DFT results

compound, symmetry, case, method, remark, result
monoclinic Mo3S4Se2, "Cm, no. 8", -1.5% (001) biaxial strain, HSE06+D3, -, longest Mo bond length in the first coordination shell 2.511 Å; ε_zz (z normal to the (001) plane) 1.009 %
orthorhombic Hf4TiMo, "Amm2, no. 38", at p = 8 GPa, r²SCAN, -, longest Mo bond length in the first coordination shell 2.886 Å; volume change -5.843 %
orthorhombic MoCo5Pt6, "Immm, no. 71", at p = 6 GPa, GGA-PBEsol, -, longest Mo bond length in the first coordination shell 2.656 Å; volume change -2.166 %
Sr3MoO6, C2/m, -0.75% uniaxial strain along [010], HSE, -, longest Mo bond length in the first coordination shell 1.917 Å; strain averaged over the two transverse directions 0.206 %
orthorhombic MoCr2Ge, "Ama2, no. 40", -, r²SCAN, -, longest Mo bond length in the first coordination shell 2.890 Å
orthorhombic MoCoGe, "Pnma, no. 62", at p = 4 GPa, r²SCAN, -, longest Mo bond length in the first coordination shell 2.846 Å; volume change -1.653 %
MoRh2Pt, Pmm2, +2.25% uniaxial strain along [010], r²SCAN, -, longest Mo bond length in the first coordination shell 2.767 Å; strain averaged over the two transverse directions -0.661 %
orthorhombic Mo3CAs, "Cmcm, no. 63", +1% (001) biaxial strain, r²SCAN, -, longest Mo bond length in the first coordination shell 2.135 Å; ε_zz (z normal to the (001) plane) -0.800 %
Ti2MoGe6, C222, -1% biaxial strain in the (001) plane, r²SCAN, -, longest Mo bond length in the first coordination shell 2.805 Å; ε_zz (z normal to the (001) plane) 0.321 %
Ca3MgMo4O16, C2, +3% shear strain between [001] and [010], r²SCAN, doubtful: a label or description may not fit the structure that was computed, longest Mo bond length in the first coordination shell 2.247 Å
AlMo5, Cmmm, +1.5% biaxial strain in the (010) plane, r²SCAN, -, longest Mo bond length in the first coordination shell 3.243 Å; ε_zz (z normal to the (010) plane) -1.372 %
monoclinic ZrMoSn2S8, "C2/m, no. 12", +2.4% [100] uniaxial strain, r²SCAN, -, longest Mo bond length in the first coordination shell 2.437 Å; strain averaged over the two transverse directions -0.558 %
monoclinic V7Mo2, "C2/m, no. 12", +1.5% (100) biaxial strain, r²SCAN, -, longest Mo bond length in the first coordination shell 2.644 Å; ε_zz (z normal to the (100) plane) -1.410 %
Mo2As3, C2/m, +0.8% biaxial strain in the (001) plane, r²SCAN, -, longest Mo bond length in the first coordination shell 3.300 Å; ε_zz (z normal to the (001) plane) -0.381 %
monoclinic molybdenum sesquisulfide (Mo2S3), "P21/m, no. 11", +0.75% (001) biaxial strain, r²SCAN, -, longest Mo bond length in the first coordination shell 2.848 Å; ε_zz (z normal to the (001) plane) -0.603 %
monoclinic Ti4Mo3, "C2/m, no. 12", +1.5% (100) biaxial strain, r²SCAN, -, longest Mo bond length in the first coordination shell 2.793 Å; ε_zz (z normal to the (100) plane) -1.683 %
orthorhombic W3MoO12, "Pmm2, no. 25", +1% (010) biaxial strain, r²SCAN, -, longest Mo bond length in the first coordination shell 1.898 Å; ε_zz (z normal to the (010) plane) -0.783 %
MoCr2C, Cmcm, -0.75% uniaxial strain along [100], r²SCAN, -, longest Mo bond length in the first coordination shell 2.908 Å; strain averaged over the two transverse directions 0.258 %
Ti3MoAl2, Cmmm, +1.5% biaxial strain in the (100) plane, r²SCAN, -, longest Mo bond length in the first coordination shell 2.751 Å; ε_zz (z normal to the (100) plane) -0.934 %
monoclinic Mo3WO12, "Cm, no. 8", +2% (001) biaxial strain, r2SCAN+rVV10, -, longest Mo bond length in the first coordination shell 2.223 Å; ε_zz (z normal to the (001) plane) -2.547 %
orthorhombic MoNi3, "Pmmn, no. 59", +2.4% (001) biaxial strain, r²SCAN, -, longest Mo bond length in the first coordination shell 2.610 Å; ε_zz (z normal to the (001) plane) -1.892 %
B19 MoRh, -, -1.2% [100] uniaxial strain, r²SCAN, -, longest Mo bond length in the first coordination shell 2.791 Å; strain averaged over the two transverse directions 0.327 %
orthorhombic BaSe2Mo2O11, "Cmc21, no. 36", +1.5% (010) biaxial strain, GGA-PBEsol, -, longest Mo bond length in the first coordination shell 2.211 Å; ε_zz (z normal to the (010) plane) -1.875 %
WTiMo2S8, Imm2, +0.8% uniaxial strain along [001], r2SCAN+D3(BJ), -, longest Mo bond length in the first coordination shell 2.420 Å; strain averaged over the two transverse directions -0.147 %
orthorhombic CuNbMo14, "Cmmm, no. 65", at p = 4 GPa, r²SCAN, -, longest Mo bond length in the first coordination shell 3.184 Å; volume change -1.492 %
orthorhombic molybdenum mononitride (MoN), "Pnma, no. 62", -0.8% [001] uniaxial strain, r²SCAN, -, longest Mo bond length in the first coordination shell 2.219 Å; strain averaged over the two transverse directions 0.184 %
orthorhombic Ta3MoSe8, "Imm2, no. 44", -, r2SCAN+D3(BJ), -, longest Mo bond length in the first coordination shell 2.554 Å
monoclinic molybdenum diphosphide (MoP2), "C2/m, no. 12", -2.4% [001] uniaxial strain, r²SCAN, -, longest Mo bond length in the first coordination shell 3.192 Å; strain averaged over the two transverse directions 0.750 %
orthorhombic VMo4Sn, "Cmmm, no. 65", -, r²SCAN, -, longest Mo bond length in the first coordination shell 3.277 Å
orthorhombic MoIrCo5Al, "Amm2, no. 38", -, r²SCAN, -, longest Mo bond length in the first coordination shell 2.676 Å
monoclinic Nb2MoAl12, "Cm, no. 8", +0.5% [010] uniaxial strain, r²SCAN, -, longest Mo bond length in the first coordination shell 2.837 Å; strain averaged over the two transverse directions -0.112 %
orthorhombic NbW3Mo, "Fmm2, no. 42", +3% [010] uniaxial strain, r²SCAN, -, longest Mo bond length in the first coordination shell 2.810 Å; strain averaged over the two transverse directions -0.882 %